First-principles data

YbPd3B2 (P6/mmm) by HSE06 → density of states within about 0.2 eV of the Fermi level 0.242 states/eV per atom